Task: estimate the HSE06 result for ordered Ba1.5Sr0.5SnTe3 (#1).
Answer: ΔHf -1.4 eV/atom

Q: What does DD-r2SCANH give for a neutral Pb-on-P antisite in PbGeP2O8 (C2/c) (48-atom cell) (remark: doubtful)?
A: The calculated largest Eg near the Fermi energy is 3.006 eV.

Task: estimate the HSE06+D3(BJ) result for Pd3Nb6S16Br2 (P1) (middle pair).
Answer: mean density of states in a window of roughly ±0.4 eV centred on EF 0.163 states/eV per atom

Q: What does vdW-DF-cx give for AlCuIrHf (#216)?
A: The calculated bandgap is 0.0 eV.